{"formula": "Fe12B5Si", "sg": "Immm", "case": "B_{Fe}[0] center (14-fold site), 36-atom cell, from the pure elements", "xc": "r2SCAN+rVV10", "remark": "doubtful: it includes the strain energy of another functional's geometry", "formation energy [eV]": 2.42}
{"formula": "LiLuTe2", "sg": "R-3m", "case": "(11-20) surface, 10.5 Å film", "xc": "HISS+SOC", "theoretical smallest direct gap [eV]": 1.850}
{"formula": "ordered CdSn0.5Ge0.5P2", "sg": "I-4", "xc": "r2SCAN meta-GGA", "volume [Å³ per atom]": 24.0}
{"formula": "Au3In2Bi2(110) slab", "sg": "C2/m", "case": "8.1 Å film", "xc": "HSE06 hybrid DFT", "remark": "doubtful: it includes the strain energy of another functional's geometry", "surface energy [J/m²]": 0.44}
{"formula": "Cu2HgIn2S5", "sg": "Cm", "case": "(010) surface, 5.9 Å film", "xc": "HSE06 hybrid DFT", "theoretical band gap [eV]": 0.54}
{"formula": "HfCl2Br2", "sg": "P2/c", "case": "Se_{Br} center, 1 in 12", "xc": "rVV10", "substitution energy [eV]": 2.51}
{"formula": "Cu4In5Sn3", "sg": "I-42m", "xc": "DFT (PBEsol)", "volume [Å³ per atom]": 20.8}
{"formula": "wurtzite CdO", "sg": "P63mc", "case": "(11-20) surface, 5.4 Å film", "xc": "SevenNet-l3i5 (machine-learned potential)", "surface energy [J/m²]": 0.74, "measured": "CdO (Fm-3m): mean surface energy = 0.5 J/m² (rough surface enthalpy from heat of dissolution of powder, heat of solution calorimetry)"}
{"formula": "BaAg3In", "sg": "I4mm", "xc": "HSE06 hybrid DFT", "remark": "doubtful: it includes the strain energy of another functional's geometry", "formation energy [eV per atom]": -0.23}
{"formula": "TiSn2S2Te3Se", "sg": "Cm", "xc": "r2SCAN+D3(BJ)", "formation energy [eV per atom]": -0.54}
{"formula": "InAl5Sb6", "sg": "Pm", "case": "neutral Sb vacancy (site 5 of 6), 24-atom cell", "xc": "r2SCAN+rVV10", "remark": "doubtful", "net spin moment of the cell [μB]": 0.332, "largest spin moment on one atom [μB]": 0.029}
{"formula": "TaNiSi", "sg": "Pnma", "xc": "WC", "density of states within about 0.4 eV of the Fermi level [states/eV per atom]": 0.566}
{"formula": "Sr2IrGaO6", "sg": "C2/m", "xc": "r2SCAN meta-GGA", "density of states within about 0.4 eV of the Fermi level [states/eV per atom]": 0.315, "spin polarisation near the Fermi level [%]": -79.27, "largest spin moment on one atom [μB]": 0.926}
{"formula": "MgHg2Te3", "sg": "Imm2", "case": "Zn_{Mg} center, 1 in 5", "xc": "DFT (PBEsol)", "substitution energy [eV]": 0.84}
{"formula": "CdAs2", "sg": "Pna2_1", "xc": "DFT (PBEsol)", "volume [Å³ per atom]": 26.9}
{"formula": "CsH4AlO2F4", "sg": "C2/c", "case": "H_{i}[0] center, 24-atom cell, from the pure elements", "xc": "AM05", "remark": "doubtful: it includes the strain energy of another functional's geometry", "formation energy [eV]": 2.66}
{"formula": "Ag7AuAl2Sb", "sg": "Cm", "xc": "DFT (PBEsol)", "formation energy [eV per atom]": -0.08}
{"formula": "CsNO2", "sg": "P3_121", "case": "Ge_{N} center, 16.7% Ge", "xc": "RS-DDH", "theoretical widest gap near the Fermi level [eV]": 4.168, "theoretical gap between filled and empty levels [eV]": 4.168, "net spin moment of the cell [μB]": 1, "largest spin moment on one atom [μB]": 0.216}
{"formula": "Ti5Si3", "sg": "I4/mcm", "case": "B_{i}[0] center, 32-atom cell", "xc": "DFT (PBEsol)", "density of states within about 0.4 eV of the Fermi level [states/eV per atom]": 0.947}
{"formula": "Sc2TiZnN", "sg": "P4/mmm", "xc": "r2SCAN meta-GGA", "volume [Å³ per atom]": 15.8}
{"formula": "CdGaSbSe(11-20) slab", "sg": "R3m", "case": "19.4 Å film", "xc": "vdW-DF3-opt2", "electron affinity [eV]": 4.53}
{"formula": "NbVAl2", "sg": "P4/mmm", "case": "Cr_{V} center, 25% Cr", "xc": "r2SCAN meta-GGA", "lattice constant a [Å]": 3.901, "lattice constant c [Å]": 4.094, "mean distance from the doped site to its 12 nearest neighbours [Å]": 2.815, "change in volume per atom [%]": 1.153}
{"formula": "B5N4As", "sg": "Imm2", "xc": "BEEF-vdW", "density of states within about 0.4 eV of the Fermi level [states/eV per atom]": 0.019}
{"formula": "B2 YIn", "sg": "Pm-3m", "case": "neutral Y-on-In antisite, 32-atom cell, Y-rich", "xc": "r2SCAN+SOC", "formation energy [eV]": 0.00}